We ran DFT-PBEsol on dimanganese nitride (Mn<sub>2</sub>N) in P6<sub>3</sub>/mmc, #194 and found that its average volume per atom is 8.5 Å3/atom.
We ran DFT-r2SCAN on TaNbCr<sub>4</sub>Mo<sub>2</sub> in P-4m2, #115 and found that its density of states N(E) averaged over approximately E<sub>F</sub> ± 0.2 eV is 0.539 states/eV per atom.
We ran PET-OMat-S (machine-learned potential) on TaBi2PO10 in Fmmm (at 8 GPa) and found that its average volume per atom is 12.2 Å3/atom.
When elpasolite cesium sodium scandium chloride (under biaxial strain of +2% in the (001) plane) is calculated with DFT-HSE06, the calculated smallest valence-to-conduction band gap at the same k-point is 5.545 eV, the elastic strain energy is 2.782 meV/atom and the average in-plane normal stress (+ tensile, − compressive) is 0.703 GPa.
When hafnium titanate (HfTiO<sub>4</sub>) in Pm, #6 is calculated with DFT-r2SCAN, the calculated band-gap energy is 2.71 eV. In the lab, HfTiO4 (orthorhombic, Pbcn) shows an optical gap of 3.42 eV (film, annealed, indirect allowed transition, XPS Hf:Ti 0.38:0.62, optical absorption).
We ran DFT-r2SCAN on Ti2NbSiGe5 in C2 and found that its min. Ge–1NN distance is 2.618 angstrom and its maximum distance from Ge to its first-shell neighbors is 2.901 angstrom.
When VSn<sub>3</sub>SSe<sub>7</sub> in P3m1, #156 is calculated with rVV10, the density of states N(E) averaged over approximately E<sub>F</sub> ± 0.4 eV is 0.359 states/eV per atom, the near-E<sub>F</sub> spin polarization is 59.84 % and the maximum site-projected spin moment is 1.492 μB.
When vanadyl phosphate (VPO<sub>5</sub>) in P4/nmm, #129 is calculated with DD-RSH-CAM, the calculated band-gap energy is 4.75 eV.
When LaHgPb in P63mc is calculated with LAK, the calculated band-gap energy is 0.00 eV.
We ran v2-sregTM on palladium(II) bromide (PdBr<sub>2</sub>) in Pa-3, #205 and found that its density of states N(E) averaged over approximately E<sub>F</sub> ± 0.4 eV is 0.625 states/eV per atom.
We ran DFT-PBEsol on Cd2Hg2ZnTe5 in I-4m2 and found that its ν<sub>VRH</sub> is 0.343, its speed of sound (longitudinal, polycrystalline) is 3.078 km/s, its transverse sound velocity v<sub>t</sub> of the polycrystalline aggregate is 1.504 km/s and its Debye characteristic temperature from elastic data is 156.7 K.
We ran revTPSS on cobalt sulfarsenide (CoAsS) in Pmn2<sub>1</sub>, #31 and found that its density of states N(E) averaged over approximately E<sub>F</sub> ± 0.2 eV is 0.069 states/eV per atom.
When MnNi<sub>5</sub>Ag<sub>6</sub> in Immm, #71 is calculated with BLYP, the net spin moment is 0.43 μB/atom.
We ran DFT-r2SCAN on Sc<sub>6</sub>S in P-31m, #162 and found that its enthalpy of formation is -0.54 eV per atom.
We ran DFT-HSE06 on SrGa<sub>2</sub>PtO<sub>6</sub> in R-3, #148 and found that its calculated band-gap energy is 4.42 eV.
We ran PET-OMAD-S (machine-learned potential) on AuPAs in P2<sub>1</sub>3, #198 and found that its average volume per atom is 18.5 Å3/atom.
When FePd<sub>2</sub>Se<sub>2</sub> in Ibam, #72 is calculated with DFT-HSE06, the net spin moment is 0.46 μB/atom.
We ran PBEsol+DMFT on Co<sub>2</sub>Ga<sub>2</sub>Se<sub>5</sub> in P-3m1, #164 (at a pressure of 3 GPa) and found that its largest lasting magnetic moment of any d shell in the paramagnetic regime is 0.870 μB, its max. instantaneous d moment is 1.556 μB and its QP mass enhancement is 3.224.
We ran DFT-r2SCAN on Pb<sub>6</sub>Se<sub>5</sub>Te in C2/m, #12 (at a pressure of 2 GPa) and found that its calculated smallest valence-to-conduction band gap at the same k-point is 0.566 eV.
We ran GAM on Hf<sub>5</sub>ZrMnMg<sub>5</sub> in Imm2, #44 and found that its density of states N(E) averaged over approximately E<sub>F</sub> ± 0.4 eV is 0.645 states/eV per atom.
We ran r²SCAN+rVV10 on MoTa<sub>2</sub>Se<sub>3</sub>Te<sub>3</sub> in P3m1, #156 and found that its average volume per atom is 24.3 Å3/atom.
When TiSn<sub>2</sub>SSe<sub>5</sub> in P3m1, #156 is calculated with r²SCAN+rVV10, the crystal density is 5.340 g/cm3, the average nearest-neighbor distance is 2.633 angstrom, the cell length a is 3.727 angstrom, the c is 18.40 angstrom and the mean distance between the titanium site and the 6 closest atoms is 2.547 angstrom.
We ran DFT (LDA) on Na<sub>2</sub>Nb<sub>2</sub>Se<sub>3</sub>Te in P3m1, #156 and found that its conduction-band effective mass is 0.53 m₀.
When SnZnSSe in Pmmn is calculated with DFT-PBEsol, the average volume per atom is 21.3 Å3/atom.